Simulation summary

Formula; Space group; Case; Method; Remark; Result
AsNO; I212121; -; SCAN; -; computed lowest direct bandgap 3.426 eV
LiLa2AuO2Te2; P-4m2; -; hybrid DFT (HSE06); -; average electron effective mass 2.38 m₀
SrCa2O3; P-3m1, no. 164; -; DFT (r2SCAN); -; direction-averaged hole mass mh (harmonic mean) 0.889 m₀
ordered Sr0.2Ca0.8O; C2/m, no. 12; -1.6% equibiaxial strain in (001); DFT (r2SCAN); -; "E_strain 5.679 meV atom⁻¹; average in-plane normal stress (+ tensile, − compressive) -4.043 GPa"
LaIrGa5; P4/mmm, no. 123; -; MACE-MPA-0 (machine-learned potential); -; "modulus of rigidity (Hill average) 54.04 GPa; Hill-averaged Young's modulus 133.4 GPa; elastic modulus C11 173.4 GPa; elastic modulus C12 29.18 GPa; elastic modulus C13 52.40 GPa; elastic modulus C33 138.7 GPa"
CaLaS2F; P4/nmm, no. 129; -; hybrid DFT (HSE06); -; computed lowest direct bandgap 1.003 eV
W3Ta8Mo; Immm; at 4 GPa; DFT (r2SCAN); -; cell volume per atom 16.9 Å³ per atom
GaAl3N3Sb; P3m1; -; r2SCAN+rVV10; -; cell volume per atom 14.4 Å³ per atom
NbAuAl2; P4/mmm; +2% biaxial strain in the (100) plane, other dimensions held; DFT (PBEsol); without LO-TO splitting; highest Γ-point phonon frequency 311 1/cm
Sr4Ag3AuP2Sb2; Imm2; -; DFT (r2SCAN); -; ΔHf -0.88 eV per atom
ordered Ba0.5Sr0.5NbO3; Fm-3m, no. 225; -; DFT (r2SCAN); -; "mass density 6.243 g/cm3; mean nearest-neighbour (NN) spacing 2.203 Å; a-axis lattice constant 8.139 Å; mean separation ⟨d⟩ between barium and its 12 closest neighbors 2.878 Å; mean separation ⟨d⟩ between strontium and its 12 closest neighbors 2.878 Å"
SrMgAgSn2; I-4m2, no. 119; -; SevenNet-l3i5 (machine-learned potential); without LO-TO splitting; highest Γ-point phonon frequency 205 1/cm
MgPb3Sn2Te6; C2/m, no. 12; pressurized to 2 GPa; r2SCAN+rVV10; -; cell volume per atom 30.8 Å³ per atom
RbYS2; P63/mmc; +2.25% biaxial strain in the (10-10) plane, other dimensions held; DFT (r2SCAN); without LO-TO splitting; highest Γ-point phonon frequency 303 1/cm
Hf2PdSb3; P-4m2, no. 115; -; DFT (PBEsol); -; "N(E) within ~0.4 eV of EF 0.527 states/eV per atom; highest phonon frequency at q = 0 for the cell used in the calculation 193.4 1/cm"
ordered TiPtGe0.5Si0.5; R3m, no. 160; -3% equibiaxial strain in (0001); DFT (PBEsol); -; cell volume per atom 16.3 Å³ per atom